Calculated properties

MoPd₈ intermetallic (#139) by EAM (force field) -> Hill-averaged shear modulus GH 39.52 GPa, Hill-averaged Young's modulus 110.1 GPa, elastic constant C11 247.3 GPa, elastic constant C12 113.9 GPa, elastic constant C13 155.8 GPa, elastic constant C33 195.7 GPa
YScIn₂N₄ (yttrium scandium indium nitride) (#12) by DFT-LDA (remark: doubtful: it includes the strain energy of another functional's geometry) -> E_form -1.12 eV atom⁻¹
Ta₃Mo₅ intermetallic (#229) by mBEEF -> DOS near EF (about ±0.2 eV) 0.474 states/eV per atom
Al2 K2 P2 S1 (#12) by DFT (PBEsol) -> hole effective mass (harmonic mean over directions) 0.521 mₑ, Hill-averaged shear modulus GH 21.48 GPa, Hill-averaged Young's modulus 53.65 GPa, VRH Poisson's ratio 0.249, aggregate compressional wave velocity VP 5.366 km/s
Ge1 Si2 (#141), at 0.5 GPa by TPSSh -> theoretical energy band gap 1.01 eV
RhIn2 (Cmc21) by DFT (PBEsol) -> wavenumber of the lowest-lying optical phonon at the Brillouin zone centre (negative if imaginary) 27.32 cm⁻¹
ordered Ca₀.₅Ba₀.₅TiO₃ (#38) by MN15-L -> theoretical smallest valence-to-conduction band gap at the same k-point 3.661 eV
half-Heusler LuNiSb (#216), at 8 GPa by MGGAC -> theoretical energy band gap 0.29 eV
BaMgS2O8 (R-3), +1.2% biaxial strain in the (10-10) plane by DFT (PBEsol) -> ΔE vs. the undeformed cell 1.148 meV per atom, mean in-plane stress σ∥ (positive = tensile) 1.194 GPa
Zr₂Cu₄ZnAl intermetallic (#164) by r²SCAN+rVV10 -> DOS near EF (about ±0.2 eV) 0.375 states/eV per atom
PtAgCu (I4mm) by PET-OMAD-S (machine-learned potential) -> average volume per atom 14.3 Å³ per atom
Bi1 I1 O2 Sn1 (#107) by r²SCAN+rVV10 (remark: without LO-TO splitting) -> maximum zone-center phonon frequency (no LO-TO splitting) 417 cm⁻¹